Simulation summary

[r²SCAN] W2FeNiB2 in Pmn21: density ρ = 13.52 g/cm^3, decomposition energy ΔE_d (compound minus competing phases) = 57 meV/atom, energy of cohesion = 6.60 eV atom⁻¹, electronic density of states at the Fermi level N(E_F) = 0.35 per eV per atom
[r2SCAN+rVV10] Nb2SrSe4 in Cmm2: E_form = -1.41 eV atom⁻¹
[an optimally tuned hybrid (PBE-based, with a spin-orbit correction)] K2ZrO4 in P-1: computed direct–fundamental bandgap difference (optimally tuned hybrid functional) = 0.06 eV
[HSE] CsNa3LiCa2Lu9O18 in Cm: computed energy gap = 5.72 eV